DFT results

1. thorium dioxide (111) [Fm-3m]/calcium sulfide (100) [Fm-3m]: r²SCAN+rVV10 work of separation 0.531 J/m², shortest distance across 2.53 Å, interface dipole -0.0931 eV
2. cadmium chloride/BiClTe van der Waals heterostructure: r²SCAN+rVV10 binding energy 9.46 meV/Å², spacing 3.55 Å, interface dipole -0.0519 eV
3. hafnium dihydride (101) [I4/mmm]/germanium monosulfide (100) [Pnma]: r²SCAN+rVV10 shortest distance across 2.39 Å, interface dipole 0.274 eV
4. yttrium monosilicide (001) [Cmcm]/magnesium phosphide (110) [Ia-3]: r²SCAN+rVV10 (remark: this method failed a lab check: work of separation) work of separation 1.10 J/m²